First-principles data

Zr2TaZn6 in P6/mmm was studied in DFT (r2SCAN), where its Vzz at the Zr nucleus equals -13.8 ×10²¹ V/m², its asymmetry parameter of the electric field gradient at Zr equals 0.00, its Zr quadrupolar coupling constant CQ (absolute value) equals 58.9 MHz, its max. NQR freq. (Zr) equals 17.7 MHz, its Vzz at the Ta nucleus equals -38.3 ×10²¹ V/m² and its asymmetry parameter of the electric field gradient at Ta equals 0.00.

Within DFT (r2SCAN), Ti2CrSi2 in P4/mbm is found to have a Vzz at the Ti nucleus of 1.49 ×10²¹ V/m², an asymmetry parameter of the electric field gradient at Ti of 0.24, a Ti quadrupolar coupling constant CQ (absolute value) of 8.92 MHz, a max. NQR freq. (Ti) of 1.90 MHz, a Vzz at the Cr nucleus of 2.52 ×10²¹ V/m² and an asymmetry parameter of the electric field gradient at Cr of 0.00.

Within r2SCAN+U, Cs3MnF6 in I4/mmm is found to have a Vzz at the Mn nucleus of -8.85 ×10²¹ V/m², an asymmetry parameter of the electric field gradient at Mn of 0.00, a Mn quadrupolar coupling constant CQ (absolute value) of 70.6 MHz and a max. NQR freq. (Mn) of 21.2 MHz.

Within DFT (r2SCAN), Sc2Rh5SiB2 in P4/mbm is found to have a Vzz at the B nucleus of -0.39 ×10²¹ V/m², an asymmetry parameter of the electric field gradient at B of 0.12, a B quadrupolar coupling constant CQ (absolute value) of 0.381 MHz and a max. NQR freq. (B) of 0.191 MHz.

Within r2SCAN+rVV10, Cs2AuF in Pnma is found to have a Vzz at the F nucleus of -0.39 ×10²¹ V/m² and an asymmetry parameter of the electric field gradient at F of 0.67.

CuZnGaF6 in P-31c was studied in DFT (r2SCAN), where its Vzz at the Cu nucleus equals 0.37 ×10²¹ V/m², its asymmetry parameter of the electric field gradient at Cu equals 0.00, its Cu quadrupolar coupling constant CQ (absolute value) equals 1.94 MHz, its max. NQR freq. (Cu) equals 0.972 MHz, its Vzz at the Zn nucleus equals 2.32 ×10²¹ V/m² and its asymmetry parameter of the electric field gradient at Zn equals 0.00.

Within DFT (r2SCAN), Na3Bi2NpS6 in C2/m is found to have a Vzz at the Bi nucleus of -2.18 ×10²¹ V/m², an asymmetry parameter of the electric field gradient at Bi of 0.04, a Bi quadrupolar coupling constant CQ (absolute value) of 22.3 MHz and a max. NQR freq. (Bi) of 3.71 MHz.

Within DFT (r2SCAN), HfZr2Cu3Al3 in Amm2 is found to have a Vzz at the Hf nucleus of -21.5 ×10²¹ V/m², an asymmetry parameter of the electric field gradient at Hf of 0.49, a Hf quadrupolar coupling constant CQ (absolute value) of 1754 MHz, a max. NQR freq. (Hf) of 366 MHz, a Vzz at the Zr nucleus of -8.77 ×10²¹ V/m² and an asymmetry parameter of the electric field gradient at Zr of 0.63.

Pt3AuZn8 in I4/mmm was studied in DFT (r2SCAN), where its Vzz at the Zn nucleus equals 2.36 ×10²¹ V/m², its asymmetry parameter of the electric field gradient at Zn equals 0.07, its Zn quadrupolar coupling constant CQ (absolute value) equals 6.96 MHz and its max. NQR freq. (Zn) equals 2.09 MHz.

Within DFT (r2SCAN), Hf2ZrSnN in Cmcm is found to have a Vzz at the Hf nucleus of 11.2 ×10²¹ V/m², an asymmetry parameter of the electric field gradient at Hf of 0.26, a Hf quadrupolar coupling constant CQ (absolute value) of 909 MHz, a max. NQR freq. (Hf) of 193 MHz, a Vzz at the Zr nucleus of 13.2 ×10²¹ V/m² and an asymmetry parameter of the electric field gradient at Zr of 0.02.

Within DFT (r2SCAN), KMn(CN)3 in P21/c is found to have a Vzz at the K nucleus of -0.76 ×10²¹ V/m², an asymmetry parameter of the electric field gradient at K of 0.54, a K quadrupolar coupling constant CQ (absolute value) of 1.11 MHz and a max. NQR freq. (K) of 0.583 MHz.

VS2I2 in P-1 was studied in r2SCAN+rVV10, where its Vzz at the V nucleus equals 4.87 ×10²¹ V/m², its asymmetry parameter of the electric field gradient at V equals 0.07, its V quadrupolar coupling constant CQ (absolute value) equals 6.12 MHz and its max. NQR freq. (V) equals 1.31 MHz.

Ca2PtTe4O10Cl2 in P-1 was studied in DFT (r2SCAN), where its Vzz at the Ca nucleus equals 2.83 ×10²¹ V/m², its asymmetry parameter of the electric field gradient at Ca equals 0.13, its Ca quadrupolar coupling constant CQ (absolute value) equals 2.79 MHz, its max. NQR freq. (Ca) equals 0.597 MHz, its Vzz at the Cl nucleus equals -6.34 ×10²¹ V/m² and its asymmetry parameter of the electric field gradient at Cl equals 0.67.

CaHfZn2 in P4/mmm was studied in DFT (r2SCAN), where its Vzz at the Ca nucleus equals -2.42 ×10²¹ V/m², its asymmetry parameter of the electric field gradient at Ca equals 0.00, its Ca quadrupolar coupling constant CQ (absolute value) equals 2.39 MHz, its max. NQR freq. (Ca) equals 0.512 MHz, its Vzz at the Hf nucleus equals 21.8 ×10²¹ V/m² and its asymmetry parameter of the electric field gradient at Hf equals 0.00.

La2AgZn2 in C2/m was studied in DFT (r2SCAN), where its Vzz at the Ag nucleus equals 11.4 ×10²¹ V/m² and its asymmetry parameter of the electric field gradient at Ag equals 0.28.

Within DFT (r2SCAN), Sc3Sb in Pmmn is found to have a Vzz at the Sb nucleus of 5.92 ×10²¹ V/m², an asymmetry parameter of the electric field gradient at Sb of 0.42, a Sb quadrupolar coupling constant CQ (absolute value) of 77.7 MHz and a max. NQR freq. (Sb) of 22.6 MHz.

Within DFT (r2SCAN), Sr2CaMg2 in P21/m is found to have a Vzz at the Ca nucleus of 1.65 ×10²¹ V/m², an asymmetry parameter of the electric field gradient at Ca of 0.32, a Ca quadrupolar coupling constant CQ (absolute value) of 1.63 MHz and a max. NQR freq. (Ca) of 0.346 MHz.

BaHo2O4 in Pnma was studied in DFT (r2SCAN), where its Vzz at the Ba nucleus equals -10.7 ×10²¹ V/m², its asymmetry parameter of the electric field gradient at Ba equals 0.39, its Ba quadrupolar coupling constant CQ (absolute value) equals 60.9 MHz and its max. NQR freq. (Ba) equals 31.2 MHz.

Within r2SCAN+rVV10, Rb3Sm3US8 in R-3m is found to have a Vzz at the Rb nucleus of -5.58 ×10²¹ V/m², an asymmetry parameter of the electric field gradient at Rb of 0.35, a Rb quadrupolar coupling constant CQ (absolute value) of 18.0 MHz and a max. NQR freq. (Rb) of 9.19 MHz.

Ca2In3Sn4 in C2/m was studied in DFT (r2SCAN), where its Vzz at the Ca nucleus equals 1.00 ×10²¹ V/m², its asymmetry parameter of the electric field gradient at Ca equals 0.41, its Ca quadrupolar coupling constant CQ (absolute value) equals 0.982 MHz and its max. NQR freq. (Ca) equals 0.207 MHz.

VS2 (vanadium disulfide) in R3m was studied in r2SCAN+rVV10, where its Vzz at the V nucleus equals -5.95 ×10²¹ V/m², its asymmetry parameter of the electric field gradient at V equals 0.00, its V quadrupolar coupling constant CQ (absolute value) equals 7.49 MHz and its max. NQR freq. (V) equals 1.60 MHz.

CdCl2-type magnesium chloride was studied in r2SCAN+rVV10, where its Vzz at the Mg nucleus equals 0.25 ×10²¹ V/m², its asymmetry parameter of the electric field gradient at Mg equals 0.00, its Mg quadrupolar coupling constant CQ (absolute value) equals 1.21 MHz, its max. NQR freq. (Mg) equals 0.363 MHz, its Vzz at the Cl nucleus equals -2.23 ×10²¹ V/m² and its asymmetry parameter of the electric field gradient at Cl equals 0.00.

Mn3Ni20P6 in Fm-3m was studied in DFT (r2SCAN), where its Vzz at the P nucleus equals 1.69 ×10²¹ V/m² and its asymmetry parameter of the electric field gradient at P equals 0.00.

Within r2SCAN+rVV10, Ra2PoSe2 in I4/mmm is found to have a Vzz at the Ra nucleus of 16.1 ×10²¹ V/m², an asymmetry parameter of the electric field gradient at Ra of 0.00, a Vzz at the Po nucleus of 225 ×10²¹ V/m², an asymmetry parameter of the electric field gradient at Po of 0.00, a Vzz at the Se nucleus of 22.4 ×10²¹ V/m² and an asymmetry parameter of the electric field gradient at Se of 0.00.